Computed values

the reaction chd* → cyclo[CH2CHCHCHCHCH]* + H* on Al-terminated γ-TiAl(110) (chd: 1,3-cyclohexadiene) was studied in harmonic transition-state theory on RPBE//rev-vdW-DF2, where its log10 of the backward rate constant in s⁻¹ (300 °C, per site at unit coverages) equals 4.0 and its log10 of the reaction probability per collision from the gas (300 °C) equals -13.2.
Within DFT (r2SCAN), gallium-doped Hf0.5Zr0.5O2 in the polar Pca2_1 phase, Ga on 12.5% of cation sites with compensating V_O on 3.12% of O sites ((001) film at 0% biaxial strain, one quasi-random Hf14Zr14Ga4O62 cell, single domain, axis 1 the long one and 3 along the polarization as counted from fluorite) (remark: not checked against measurements; the polar phase is strongly distorted) is found to have a piezoelectric constant d33,f of a clamped film (along its normal) of -3.28 pm/V.
The reaction [C5HF6O2]* + MoO2Cl2 → Cl* + [C5HF6O2]MoO2Cl at a full inhibitor layer of hexafluoroacetylacetone (enol) (bound by Hhfac + OH* → C5HO2F6* + H2O; 2.7 per nm²), less one molecule per cell, on a-Al2O3 (7.2 OH/nm²) (1.11 nm² cell, gas at 10 Pa) was studied in transition-state theory on rev-vdW-DF2//r2SCAN+rVV10 (remark: not checked against measurements; from a constrained structure, not a true saddle; one patch of a glass that a learned potential made; the constraint may raise the top; the products lie above the transition state; the slab has a lower form; with estimated vibrations), where its log10 of the net rate per site in s⁻¹, ignoring competing reactions (250 °C) equals -11.4, its log10 of the net rate per site in s⁻¹, ignoring competing reactions (400 °C) equals -9.5 and its log10 of the net rate per site in s⁻¹, ignoring competing reactions (550 °C) equals -8.2.
the gas-phase reaction Se(OEt)2 → SeH(OEt) + MeCHO was studied in PBE0-D3(BJ) (remark: not checked against measurements), where its reaction enthalpy at 298 K equals 22.3 kJ/mol and its reaction entropy at 298 K and 1 bar equals 183 J/(mol K).
An O atom (bonded to 2 In and 1 Zn; to 2 In and 2 Zn without the defect; 2.73 Å from the defect) at an O vacancy holding two H (charge +2; as one H on metal and a hydroxyl; the missing O was bonded to 3 In; nearest metals In at 2.1 Å, In at 2.5 Å, Zn at 2.8 Å, In at 2.9 Å and Zn at 3.4 Å) in amorphous In-Ga-Zn-O (In:Ga:Zn = 4:2:3) was studied in DFT (r2SCAN) (remark: such values missed their lab check; a learned potential made the glass), where its quadrupole coupling C_Q of ¹⁷O equals 4.08 MHz and its field-gradient asymmetry η equals 0.72.
Within PBEsol on r2SCAN+rVV10 geometries, TiO2 in the anatase structure with 1 Ti vacancy accompanying 2 Ti-site W per 8 formula units (lowest arrangement found, stress-free, space group P2, the ideal anatase cell's axes a ≤ b) (remark: not checked against measurements) is found to have a mean Born effective charge of W along a of 7.52 e, a mean Born effective charge of W along b of 7.52 e, a mean Born effective charge of W along c of 6.55 e, a mean Born effective charge of Ti along a of 6.07 e, a mean Born effective charge of Ti along b of 6.07 e and a mean Born effective charge of Ti along c of 5.31 e.
The reaction O-H* + MoO2Cl2 → O-MoO2Cl* + HCl at a full inhibitor layer of butanethiol (bound by BuSH + OH* → C4H9S* + H2O; 4.1 per nm²), less one molecule per cell, on native oxide of tungsten, modeled as amorphous WO3 with 4.1 OH per nm² (1.46 nm² cell) was studied in rev-vdW-DF2//r2SCAN+rVV10 (remark: not checked against measurements; one patch of a glass that a learned potential made), where its transition-state energy (relative to the separated reactants) equals 0.43 eV, its activation barrier (from the adsorbed state) equals 1.17 eV, its shift of the transition-state energy by the inhibitor (inhibited less uninhibited surface, each at its best site) equals 0.54 eV, its reaction energy (from the separated reactants to the adsorbed products) equals -0.82 eV and its reaction energy (from the separated reactants to the separated products) equals -0.41 eV.
An O atom (in C5H9O2; bonded to C, and to Zr of the surface; accepting an H bond from O; one of 2 alike) of reacted tBuCOOH (split into C5H9O2 (on Zr) and H (on O)) on hydroxylated (-111) face of monoclinic-phase ZrO2 bearing 4.5 bridging OH groups per square nanometer (coverage 0.75 per nm²) was studied in r2SCAN ΔSCF on r2SCAN+rVV10 geometries (remark: not checked against measurements; other products may be lower), where its core-level O 1s binding-energy shift (relative to O bonded to C in gaseous tBuCOOH) equals -1.35 eV, its initial-state part of the O 1s shift (relative to O bonded to C in gaseous tBuCOOH) equals 0.40 eV and its final-state (screening) part of the O 1s shift (relative to O bonded to C in gaseous tBuCOOH) equals -1.75 eV.
Within binary-encounter-Bethe (BEB) theory on Hartree-Fock orbitals with an ωB97M-V threshold, gaseous B(OMe)3 (name: trimethoxyborane) (remark: not checked against measurements) is found to have a total electron-impact ionization cross section at 12 eV of 0.254 Å², a total electron-impact ionization cross section at 15 eV of 1.11 Å², a total electron-impact ionization cross section at 20 eV of 3.59 Å², a total electron-impact ionization cross section at 30 eV of 8.21 Å², a total electron-impact ionization cross section at 50 eV of 12.6 Å² and a total electron-impact ionization cross section at 70 eV of 14.0 Å².
Within DFT (r2SCAN), F on O's site next to Sn on Hf's site in monoclinic HfO2 [P21/c] (charge +1, on the O site with 3 Hf at 2.04 to 2.14 Å) (remark: such values missed their lab check) is found to have an initial-state O 1s binding-energy shift from the perfect crystal (mean over 2 atoms 2.0 Å from the defect's centre) of 0.51 eV, an initial-state O 1s binding-energy shift from the perfect crystal (one atom 2.1 Å from the defect's centre) of 0.39 eV, an initial-state O 1s binding-energy shift from the perfect crystal (one atom 2.4 Å from the defect's centre) of 0.36 eV, an initial-state O 1s binding-energy shift from the perfect crystal (one atom 3.1 Å from the defect's centre, the lower in value of 2 sorts there) of 0.14 eV, an initial-state O 1s binding-energy shift from the perfect crystal (one atom 3.1 Å from the defect's centre, the higher in value of 2 sorts there) of 0.24 eV and an initial-state O 1s binding-energy shift from the perfect crystal (one atom 3.2 Å from the defect's centre, the lower in value of 2 sorts there) of 0.21 eV.
Ge [No. 227] (under a constant hydrostatic pressure of 4 GPa, in tension along [100], other stresses relaxed, stress and strain counted from the hydrostatic state) was studied in DFT (r2SCAN), where its lowest phonon frequency (over a small supercell's wavevectors without the translations, negative if imaginary, at 22.5% tensile strain) equals 1.64 THz.
Ga-alloyed Cu(100), with a top-layer Ga fraction of 0.25 was studied in DFT (PBEsol) (remark: the added element's arrangement is assumed), where its work function equals 4.63 eV.
wurtzite Al0.75Sc0.25N with 2.08% Ca and 2.08% Hf on the cation sublattice (stress-free, one quasi-random Al34Sc12HfCaN48 cell, uniform polarization reversal through the layered hexagonal structure) was studied in r2SCAN+rVV10 (remark: not checked against measurements), where its switching barrier equals 116.3 meV per formula unit, its energy of the reversed state relative to the start, with the dopants left in place equals 10.2 meV per formula unit and its spontaneous polarization (half the charge switched along c) equals 114.4 μC/cm².
Within transition-state theory on rev-vdW-DF2//r2SCAN+rVV10, the reaction RuO4 → RuO4* (in which the surface's Si-N bond parts) at a full inhibitor layer of 1,2,4-triazole (bound by triazole + NH2* → C2H2N3* + NH3; 3.4 per nm²), less one molecule per cell, on non-crystalline Si3N4 with 4.3 surface NH2 and 4.3 surface NH per square nanometer (1.16 nm² cell, gas at 10 Pa) (remark: not checked against measurements; from a constrained structure, not a true saddle; its edge-sharing tetrahedra may be unusually reactive; one patch of a glass that a learned potential made; the slab has a lower form; with estimated vibrations) is found to have a log10 of the rate constant of the reaction from the adsorbed state in s⁻¹ (250 °C) of -21.3.
W on the Hf site in ordered Hf0.5Zr0.5O2 [No. 7] (an ordered alloy, in its lowest form at each charge) was studied in DD-r2SCAN (remark: not checked against measurements), where its transition level above valence band (+1/0) equals 3.72 eV, its pressure coefficient of the transition level's height above the valence band (+1/0) equals 14 meV/GPa and its pressure coefficient of the transition level's depth below the conduction band (+1/0) equals 0 meV/GPa.
Within r2SCAN+rVV10, Al,Si-codoped polar orthorhombic (Pca2_1) HfO2 with Al on 12.5% and Si on 6.25% of the cation sites and compensating vacancies on 3.12% of the O sites (stress-free, one quasi-random Hf26Al4Si2O62 cell) (remark: not checked against measurements) is found to have a lattice constant a of 5.232 Å, a lattice constant b of 4.976 Å and a lattice constant c of 5.005 Å.
Ta at an interstitial site in GaSb was studied in hybrid DFT (HSE06) (remark: an unsure finite-size correction; a lower state may be missing; this method missed its lab check on levels), where its zero phonon line (hole capture at charge +1) equals 0.49 eV, its relaxation energy (hole capture at charge +1) equals 0.20 eV, its mean phonon energy (hole capture at charge +1) equals 18 meV, its lower bound on the Huang Rhys factor (hole capture at charge +1) equals 10.6, its classical barrier to nonradiative capture (hole capture at charge +1) equals 0.11 eV and its emission peak if radiative (hole capture at charge +1) equals 0.29 eV.
Within hybrid DFT (HSE06), RhBe [No. 221] (remark: not checked against measurements) is found to have a Fermi surface area summed over both spins of 49.0 Å⁻², a mean Fermi velocity of 11.4 ×10⁵ m/s and a density of states at the Fermi level of 0.282 states/(eV atom).
perovskite SrTiO3 with 1 La for Sr and 1 Li for Sr in 4 formula units (lowest arrangement found, stress-free, space group Cm, pseudocubic axes a ≤ b ≤ c) was studied in r2SCAN+rVV10 (remark: not checked against measurements; the cell is polar, so this may be a frozen ferroelectric's response; omits the quantum motion that keeps real SrTiO3 non-polar; includes local shifts around the defects), where its ionic polarization from formal charges equals 32.5 μC/cm².
Within HSE06 ΔSCF, a Ga atom (bonded to 4 As at 2.48 Å; 2.2 Å into the In0.5Ga0.5As from the interface) in a stack of In0.5Ga0.5As coherently grown on (001)-oriented InP (remark: atoms' shifts narrowly missed their lab check; one small model of the interface; the alloy is an ordered stand-in) is found to have a core-level Ga 2p binding-energy shift (relative to the mean line inside the In0.5Ga0.5As) of 0.01 eV.
cobalt-doped HfO2 in the polar Pca2_1 phase, Co on 3.12% of cation sites with compensating V_O on 1.56% of O sites (stress-free, one quasi-random Hf31CoO63 cell) was studied in DFT-LDA (remark: the gap is narrow, which makes responses unsure), where its mean static permittivity (at fixed strain) equals 21.1, its static permittivity along the long axis a (at fixed strain) equals 19.1, its static permittivity along b (at fixed strain) equals 22.8 and its static permittivity along the polar axis c (at fixed strain) equals 21.5.
rutile-phase TiO2 with 1 substitutional Ge on the Ti sublattice per 8-formula-unit supercell ((101) film clamped to the lattice of SnO2, space group P1) was studied in r2SCAN+rVV10 (remark: not checked against measurements), where its mean bond length of Ti equals 1.944 Å, its shortest bond of Ti equals 1.847 Å, its effective coordination number of Ti equals 5.2, its largest displacement of Ti from its ideal site equals 0.21 Å, its mean bond length of Ge equals 1.905 Å and its shortest bond of Ge equals 1.868 Å.
Within r2SCAN+rVV10, a free-standing (110) film of 3 cation layers cut from rock salt (Fm-3m) MgO (bare) (remark: not checked against measurements) is found to have a surface energy (mean of both faces) of 2.81 J/m², an energy relative to the bulk rock salt (Fm-3m) phase of 1449.3 meV per cation and a magnitude of the difference between its faces' vacuum levels of 0.00 eV.
Within HSE06 on r2SCAN geometries, a Zn atom (bonded to 6 O; 3.89 Å from the defect) at interstitial H (charge -1; as H on metal; nearest metals In at 1.8 Å, In at 2.0 Å, Ga at 2.7 Å, Zn at 2.7 Å and Zn at 3.0 Å) in amorphous InGaZnO4 (remark: such values missed their lab check; a learned potential made the glass; usually not the lowest form at this charge; includes a lasting rearrangement of the glass; the sign means little, as η is near 1) is found to have a quadrupole coupling C_Q of ⁶⁷Zn of -17.1 MHz.